DFT results

When Si2CGe (space group Pmm2) is calculated with PBE, the cell volume per atom is 15.8 Å3/atom. When LiNbO3-type ZnSnO3 (space group R3c, #161) is calculated with PET-OMat-S (machine-learned potential), the cell volume per atom is 11.8 Å3/atom.